Simulation summary

Task: estimate the HSE06 hybrid DFT result for CuGaTeS in Cc (remark: doubtful: it includes the strain energy of another functional's geometry).
Answer: mixing energy relative to CuGaTe2 and CuGaS2 in the I-42d structure 39.03 meV per atom

Q: What does WC give for Cu2Ga2Te3S in C2 (remark: doubtful: it includes the strain energy of another functional's geometry)?
A: The mixing energy relative to CuGaTe2 and CuGaS2 in the I-42d structure is 23.49 meV per atom.